DFT results

We ran r²SCAN on neutral V_{Ga} (site 6 of 6) in Ga6AlPAs6 (space group R3m) (42 atoms/cell) and found that its average outward displacement of the defect's nearest neighbors is -0.226 angstrom and its maximum displacement of a host atom from its unrelaxed position is 0.231 angstrom.
When neutral V_{Si} (4-fold site) in Ba2MgAu4Si3 (space group P-4m2) (40 atoms/cell) is calculated with r²SCAN, the average outward displacement of the defect's nearest neighbors is 0.340 angstrom and the maximum displacement of a host atom from its unrelaxed position is 0.343 angstrom.